Computed values

Formula, Symmetry, System, Functional, Remark, Result, experiment
TiBa2S4, "P2_1/m, No. 11", "Cl at the S position, site 2e at 0.63 0.25 0.95", r2SCAN+rVV10 with HSE06 band edges, further charges may be stable, unpaired electrons (charge +1) 0.00; unpaired electrons (charge 0) 1, -
sapphire (alumina), -, Ga at the Al position paired with Mg at the Al position, HSE06, -, binding energy (positive if they attract) (Ga_Al(+1) + Mg_Al(+1) → Ga_Al–Mg_Al(+2)) 0.05 eV; binding energy (positive if they attract) (Ga_Al(0) + Mg_Al(+1) → Ga_Al–Mg_Al(+1)) 0.03 eV; binding energy (positive if they attract) (Ga_Al(0) + Mg_Al(0) → Ga_Al–Mg_Al(0)) 0.03 eV; binding energy (positive if they attract) (Ga_Al(0) + Mg_Al(-1) → Ga_Al–Mg_Al(-1)) 0.01 eV, -
Ba4Cu, Cmce, -, r2SCAN+rVV10, -, computed band gap 0.00 eV, -
W2Sr3N6(001) surface, "I4/mmm, No. 139", N termination above Sr, r²SCAN, -, tensile surface stress averaged over directions 0.6 N/m, -
příbramite (copper antimony diselenide), "Pnma, No. 62", "Se vacancy, site 4c at 0.12 0.25 0.32, in the growth that favours it most", r2SCAN+rVV10 with HSE06 band edges, further charges may be stable, formation energy with Fermi level in mid gap 1.70 eV, -
InTi2C MAX phase, -, -, r²SCAN, -, computed band gap 0.00 eV, "band gap = 0 eV (a metal, no gap)"
In6IrSr(001) surface, "Pmma, No. 51", 2 In termination above In, r²SCAN, -, work function 4.26 eV, -
Ge3Se2S(131) surface, "C2/m, No. 12", Ge3Se2S termination above Ge3Se2S, r²SCAN, -, tensile surface stress averaged over directions -1.1 N/m, -
Li2CdSiS4, Pmn21, "S vacancy, site 4b at 0.22 0.83 0.88", r2SCAN with HSE06 band edges, further charges may be stable, unpaired electrons (charge +2) 0.00; unpaired electrons (charge +1) 1; unpaired electrons (charge 0) 0.00; unpaired electrons (charge -1) 1, -
B1 lead telluride(111) surface, -, "a half layer of Te termination above Pb, from the bulk band edges", r2SCAN+rVV10, -, electron affinity 4.18 eV, PbTe (Fm-3m): electron affinity = 4.6 eV
Ti3Ca2O8(100) surface, "C2/m, No. 12", Ca termination above 4 O, r²SCAN, -, surface energy 1.09 J/m², -
Mo2AlC, R3m, "(01-12) surface, ending in Mo over C, Mo and Al", r²SCAN, -, work function 4.02 eV, -
Al2Ba3P4(101) surface, "Pnma, No. 62", 2 Ba termination above Ba, r2SCAN+rVV10, -, computed gap at face 1.33 eV, -
CrSbSe3, Pnma, "(001) surface, ending in Se over Sb, from the bulk band edges", r2SCAN+rVV10, -, ionization potential 5.21 eV, -
bismuth sulfide (Bi2S3), "C2/m, No. 12", "(100) facet, S termination above S and Bi", r2SCAN+rVV10, -, tensile surface stress averaged over directions 0.4 N/m, -
Ga2GeTe, "I-42d, No. 122", "Ge antisite on the Ga site, in the growth that favours it most", r2SCAN+rVV10 with HSE06 band edges, -, formation energy with Fermi level in mid gap 1.03 eV, -